Computed values

Nb₄NiP (space group P4/mcc, no. 124) was studied in DFT-r2SCAN, where its average Bader charge of Nb equals 0.65 e, its average Bader charge of Ni equals -1.21 e and its average Bader charge of P equals -1.40 e.
Ta₂Ru₅SiB₂ (space group P4/mbm, no. 127) was studied in DFT-r2SCAN, where its average Bader charge of Ta equals 1.47 e, its average Bader charge of Ru equals -0.58 e, its average Bader charge of Si equals 0.56 e and its average Bader charge of B equals -0.29 e.
CoAu₂F₈ (space group C2/m, no. 12) was studied in r2SCAN+U+rVV10, where its average Bader charge of Co equals 1.97 e, its average Bader charge of Au equals 1.41 e and its average Bader charge of F equals -0.60 e.
cubic CaSiO3 perovskite (space group Pm-3m) was studied in DFT-r2SCAN, where its average Bader charge of Ca equals 1.60 e, its average Bader charge of Si equals 3.36 e and its average Bader charge of O equals -1.65 e.
Within DFT-r2SCAN, SrCu₂GaSi (space group Imm2, no. 44) is found to have an average Bader charge of Sr of 1.36 e, an average Bader charge of Cu of -0.36 e, an average Bader charge of Ga of -0.03 e and an average Bader charge of Si of -0.61 e.
Within DFT-r2SCAN, MgNi₆Ga₆ (space group Immm, no. 71) is found to have an average Bader charge of Mg of 1.64 e, an average Bader charge of Ni of -0.39 e and an average Bader charge of Ga of 0.12 e.
SmAg(C₂O₄)(SO₄)·2H₂O (space group P2₁/c, no. 14) was studied in r2SCAN+rVV10, where its average Bader charge of Ag equals 0.74 e, its average Bader charge of Sm equals 2.35 e, its average Bader charge of H equals 0.64 e, its average Bader charge of C equals 1.76 e, its average Bader charge of S equals 4.09 e and its average Bader charge of O equals -1.33 e.
BaCu₂Al₃ (space group Cmcm, no. 63) was studied in DFT-r2SCAN, where its average Bader charge of Ba equals 1.06 e, its average Bader charge of Cu equals -1.39 e and its average Bader charge of Al equals 0.57 e.
Rb₃K₂NaBr₆ (space group C2/m, no. 12) was studied in r2SCAN+rVV10, where its average Bader charge of Rb equals 0.83 e, its average Bader charge of K equals 0.84 e, its average Bader charge of Na equals 0.89 e and its average Bader charge of Br equals -0.84 e.
NaPbO(AsO₄) (space group C2/c, no. 15) was studied in DFT-r2SCAN, where its average Bader charge of Na equals 0.90 e, its average Bader charge of Pb equals 2.24 e, its average Bader charge of As equals 2.82 e and its average Bader charge of O equals -1.19 e.
La2AgSn8 (space group P4/mmm) was studied in DFT-r2SCAN, where its average Bader charge of La equals 1.34 e, its average Bader charge of Ag equals -0.29 e and its average Bader charge of Sn equals -0.30 e.
K₃Ni₂Cl₇ (space group I4/mmm, no. 139) was studied in r2SCAN+U, where its average Bader charge of K equals 0.88 e, its average Bader charge of Ni equals 1.19 e and its average Bader charge of Cl equals -0.72 e.
Within DFT-r2SCAN, L10 VIr (space group P4/mmm, no. 123) is found to have an average Bader charge of V of 1.20 e and an average Bader charge of Ir of -1.20 e.
Within DFT-r2SCAN, Ca₆Ag₂N (space group P2₁/c, no. 14) is found to have an average Bader charge of Ca of 1.24 e, an average Bader charge of Ag of -2.67 e and an average Bader charge of N of -2.11 e.
Zr₄Co₂Ga₅ (space group P2/m, no. 10) was studied in DFT-r2SCAN, where its average Bader charge of Zr equals 1.37 e, its average Bader charge of Co equals -1.17 e and its average Bader charge of Ga equals -0.63 e.
CuMgF5 (space group P21/c) was studied in DFT-r2SCAN, where its average Bader charge of Cu equals 1.80 e, its average Bader charge of Mg equals 1.81 e and its average Bader charge of F equals -0.72 e.
Within DFT-r2SCAN, Ni2CuAl (space group Fm-3m) is found to have an average Bader charge of Ni of -0.89 e, an average Bader charge of Cu of -0.11 e and an average Bader charge of Al of 1.88 e.
MoNi9Ga2 (space group P4/mmm) was studied in DFT-r2SCAN, where its average Bader charge of Mo equals 0.80 e, its average Bader charge of Ni equals -0.19 e and its average Bader charge of Ga equals 0.44 e.
Within DFT-r2SCAN, CaRh₆Si₃As (space group P6̄m2, no. 187) is found to have an average Bader charge of Ca of 1.40 e, an average Bader charge of Rh of -0.57 e, an average Bader charge of Si of 0.62 e and an average Bader charge of As of 0.15 e.
Within DFT-r2SCAN, MnCo4Ga3 (space group Pmmm) is found to have an average Bader charge of Mn of 0.55 e, an average Bader charge of Co of -0.33 e and an average Bader charge of Ga of 0.26 e.
Within DFT-r2SCAN, CaZrNi₂ (space group P4/mmm, no. 123) is found to have an average Bader charge of Ca of 1.27 e, an average Bader charge of Zr of 1.41 e and an average Bader charge of Ni of -1.34 e.
Within DFT-r2SCAN, Co₂NiRh (space group Pmma, no. 51) is found to have an average Bader charge of Co of 0.13 e, an average Bader charge of Ni of 0.08 e and an average Bader charge of Rh of -0.34 e.
Within r2SCAN+rVV10, SrAuScTe₃ (space group P2₁/m, no. 11) is found to have an average Bader charge of Sr of 1.47 e, an average Bader charge of Au of -0.36 e, an average Bader charge of Sc of 1.70 e and an average Bader charge of Te of -0.94 e.
K2Mg5Pb3 (space group I4/mmm) was studied in DFT-r2SCAN, where its average Bader charge of K equals 0.74 e, its average Bader charge of Mg equals 1.35 e and its average Bader charge of Pb equals -2.75 e.
Within DFT-r2SCAN, Ag2AuF3 (space group C2/m) is found to have an average Bader charge of Ag of 0.91 e, an average Bader charge of Au of 0.23 e and an average Bader charge of F of -0.68 e.
Within r2SCAN+rVV10, double perovskite Cs₂NaScBr₆ is found to have an average Bader charge of Cs of 0.86 e, an average Bader charge of Na of 0.87 e, an average Bader charge of Sc of 1.93 e and an average Bader charge of Br of -0.76 e.
Within r2SCAN+rVV10, RaLaAgTe₃ (space group Cmcm, no. 63) is found to have an average Bader charge of Ag of 0.01 e, an average Bader charge of Ra of 1.46 e, an average Bader charge of La of 1.74 e and an average Bader charge of Te of -1.07 e.
Within DFT-r2SCAN, Zr₃Ta₂C₅ (space group R3̄m, no. 166) is found to have an average Bader charge of Zr of 1.98 e, an average Bader charge of Ta of 2.04 e and an average Bader charge of C of -2.00 e.
Within DFT-r2SCAN, RbTl₄F₁₂ (space group Im3̄m, no. 229) is found to have an average Bader charge of Rb of 0.91 e, an average Bader charge of Tl of 1.86 e and an average Bader charge of F of -0.70 e.
Within r2SCAN+U, CaMnP₂O₇ (space group P1̄, no. 2) is found to have an average Bader charge of Ca of 1.68 e, an average Bader charge of Mn of 1.62 e, an average Bader charge of P of 3.88 e and an average Bader charge of O of -1.58 e.
Within DFT-r2SCAN, WMnIr₆ (space group P4/mmm, no. 123) is found to have an average Bader charge of W of 1.39 e, an average Bader charge of Mn of 1.04 e and an average Bader charge of Ir of -0.41 e.
Hf₄GeSiC₂ (space group P6̄m2, no. 187) was studied in DFT-r2SCAN, where its average Bader charge of Hf equals 1.71 e, its average Bader charge of Ge equals -1.18 e, its average Bader charge of Si equals -1.23 e and its average Bader charge of C equals -2.22 e.